{"formula": "Sn4S5Se3", "sg": "Cm", "case": "-0.8% biaxial strain in the (001) plane", "xc": "DFT-PBEsol", "d_max from Sn to its first coordination shell [Å]": 2.697, "strain perpendicular to the (001) plane [%]": 0.344}
{"formula": "Sn₂CSi₅", "sg": "Cmm2", "case": "P = 2 GPa", "xc": "DFT (r2SCAN)", "d_max from Sn to its first coordination shell [Å]": 2.529, "relative volume change [%]": -2.096}
{"formula": "MnFe₅Sn₂Ge₂", "sg": "Cm", "case": "uniaxial strain ε = +2% along [100]", "xc": "DFT-PBE", "d_max from Sn to its first coordination shell [Å]": 3.030, "average transverse strain [%]": -0.515}
{"formula": "Ba₂SnTiO₆", "sg": "Amm2", "xc": "DFT-PBEsol", "d_max from Sn to its first coordination shell [Å]": 2.082}
{"formula": "Sn₅O₆", "sg": "P2₁/c", "case": "uniaxial strain ε = +2% along [001]", "xc": "PBE+D3(BJ)", "d_max from Sn to its first coordination shell [Å]": 2.156, "average transverse strain [%]": -0.749}
{"formula": "Ni3Sn4", "sg": "C2/m", "case": "+0.5% biaxial strain in the (001) plane", "xc": "DFT-PBE", "d_max from Sn to its first coordination shell [Å]": 2.996, "strain perpendicular to the (001) plane [%]": -0.442}
{"formula": "Sn₄Hf₃GeN₈", "sg": "Pm", "case": "ε_biax = -0.5% in the (100) plane", "xc": "DFT (LDA)", "d_max from Sn to its first coordination shell [Å]": 2.261, "strain perpendicular to the (100) plane [%]": 0.425}
{"formula": "AgCu₄NiSn₂", "sg": "Pm", "case": "ε_biax = -0.8% in the (010) plane", "xc": "DFT (r2SCAN)", "d_max from Sn to its first coordination shell [Å]": 2.937, "strain perpendicular to the (010) plane [%]": 0.834}
{"formula": "Ag₅NiSn₂", "sg": "Pm", "case": "ε_biax = +0.5% in the (100) plane", "xc": "DFT-PBEsol", "d_max from Sn to its first coordination shell [Å]": 3.103, "strain perpendicular to the (100) plane [%]": -0.649}
{"formula": "WRe₂SnTe₈", "sg": "Pm", "case": "P = 8 GPa", "xc": "PBE+D3(BJ)", "d_max from Sn to its first coordination shell [Å]": 3.304, "relative volume change [%]": -11.54}
{"formula": "Sn2SSe", "sg": "Pmm2", "case": "+2% biaxial strain in the (001) plane", "xc": "DFT-PBE", "d_max from Sn to its first coordination shell [Å]": 3.240, "strain perpendicular to the (001) plane [%]": -1.581}
{"formula": "SnGeO4", "sg": "Pmn21", "case": "-2.4% biaxial strain in the (001) plane", "xc": "DFT-PBE", "d_max from Sn to its first coordination shell [Å]": 2.109, "strain perpendicular to the (001) plane [%]": 2.927}
{"formula": "Si₆CSn₅", "sg": "Cm", "case": "uniaxial strain ε = +1.2% along [100]", "xc": "DFT-PBE", "d_max from Sn to its first coordination shell [Å]": 3.308, "average transverse strain [%]": -0.306}
{"formula": "Sn2GeSi5", "sg": "Cm", "case": "+0.8% uniaxial strain along [001]", "xc": "DFT-PBEsol", "d_max from Sn to its first coordination shell [Å]": 2.694, "average transverse strain [%]": -0.234}
{"formula": "SnPbGe₂", "sg": "Pmm2", "case": "uniaxial strain ε = +1.6% along [001]", "xc": "DFT-PBE", "d_max from Sn to its first coordination shell [Å]": 2.930, "average transverse strain [%]": -0.531}
{"formula": "SnWO₅", "sg": "Pmn2₁", "case": "uniaxial strain ε = +1.5% along [100]", "xc": "DFT-PBE", "d_max from Sn to its first coordination shell [Å]": 2.128, "average transverse strain [%]": -0.485}